Hf$_3$Ge$_2$ (P4/mbm), W$_{\mathrm{Ge}}$ center, 1 out of 12; HSE06; DOS within ~0.4 eV of E$_F$: 0.448 states/eV per atom
Rb$_2$MgMnF$_6$ (Fm$\bar{3}$m); LDA+U; maximum local spin moment: 4.542 μ_B
TiSn$_4$Se$_{10}$ (C2/m); LDA; DOS within ~0.4 eV of E$_F$: 0.269 states/eV per atom
Te (Pm$\bar{3}$m), (001) slab, 9.7 Å thin film; r2SCAN; mean nearest-neighbour (NN) spacing: 3.033 Å; height difference between the highest and lowest nuclei in the film: 6.067 Å; shortest interatomic contact: 3.033 Å
HfCo$_6$Si$_6$ (P6/mmm), Fe$_{\mathrm{Co}}$ center, 5.56% Fe substitution; PBEsol (remark: doubtful: the cells may differ in a second way, such as a distortion that only some of them made, so their differences needn't come from the stated change); DOS within ~0.4 eV of E$_F$: 0.555 states/eV per atom
WNi$_2$Cu (P4/mmm); PBEsol; formation energy per atom: -0.01 eV atom⁻¹
Ba2CoN2 (C2/m), (010) surface, 11.2 Å film; vdW-DF-cx; DOS within ~0.2 eV of E$_F$: 0.580 states/eV per atom; spin polarization ratio near the Fermi energy: -30.47 %; maximum local spin moment: 0.836 μ_B
Pd$_4$P (I4$_1$/a), (110) slab, 7.2 Å thin film; r2SCAN+rVV10; DOS within ~0.2 eV of E$_F$: 0.473 states/eV per atom
ScRhPtIn (I$\bar{4}$m2), (100) slab, 10.7 Å thin film; HSE12s; DOS within ~0.2 eV of E$_F$: 0.345 states/eV per atom
TiW$_6$ (R$\bar{3}$); EAM (force field); average volume per atom: 16.1 Å³ per atom
WSSe (Pmma), freestanding sheet, number of layers: 4; rev-vdW-DF2; E$_{vac}$ − E$_{CBM}$: 4.03 eV
PtPd$_2$Ni$_5$ (Pmm2), neutral Vac$_{\mathrm{Ni}}$ center (site 5 of 5), 32-atom supercell, elemental reference states; PET-OMat-S (machine-learned potential); formation enthalpy: 1.23 eV
CaTiF5 (C2/c), O substituting for F (site 1 of 3), 1 in 20; r2SCAN; total spin magnetic moment of the cell: 3 μ_B; maximum local spin moment: 0.755 μ_B
In$_3$Te$_2$, thin (11$\bar{2}$0)-oriented layer, ≈9 Å thick, In → Ga substitution at the outermost In sites; vdW-DF3-opt2; calculated bandgap: 0.00 eV
Sc$_2$RuGeSi (C2/m), (010) slab, 4.0 Å thin film; HISS; electron work function: 3.98 eV
Al$_2$Se$_3$ (P3m1), neutral Vac$_{\mathrm{Se}}$ center (site 2 of 3), supercell size: 45 atoms; r2SCANh; calculated width of the largest electronic gap close to E$_F$: 1.608 eV; calculated E$_{gap}$ (HOMO-LUMO): 1.608 eV; vs lab value: undoped Al2Se3 (α): band gap 3.1 eV
Sc$_4$TiIn$_5$ (P4/mmm), (110) slab, 6.6 Å thin film; LDA (remark: doubtful: it includes the strain energy of another functional's geometry); E$_{surf}$: 1.34 J m-2
In$_8$MgSe$_7$ (Cm), pair in the middle configuration; rVV10 (remark: doubtful); pair interaction energy E$_{int}$ (negative values indicate attraction): -0.283 eV
Zr$_2$NiSi$_2$ (C2/m), Ge$_{\mathrm{Si}}$ center (4-fold site), 1 out of 12; r2SCAN; substitution energy E$_{sub}$: 0.38 eV
V$_2$GaC (P6$_3$/mmc); PBEsol; formation energy per atom: -0.60 eV atom⁻¹
In$_3$GaSeS$_3$ (Pm), Si$_{\mathrm{In}}$ center (next to 1 In and 3 S), 1 out of 12; HSE06 (remark: doubtful: it includes the strain energy of another functional's geometry); substitution energy E$_{sub}$: 1.94 eV
AlB$_2$ (P6/mmm), P$_{\mathrm{B}}$ center, 1 out of 48; r2SCAN; DOS within ~0.4 eV of E$_F$: 0.130 states/eV per atom
Sr$_2$CdTeO$_6$ (C2/m), (010) slab, 5.7 Å thin film; r2SCAN+D4; E$_{surf}$: 1.26 J m-2
Ni$_9$HfTi$_8$ (P31m); PBEsol; average volume per atom: 13.3 Å³ per atom